{"formula": "monoclinic MgZn3SSe3", "sg": "Cm", "case": "(010) face, 10.0 Å slab", "xc": "HSE06", "average nearest-neighbour interatomic distance [Å]": 2.387, "vertical distance between the film's topmost and bottommost nuclei [Å]": 8.418, "smallest interatomic separation [Å]": 2.253}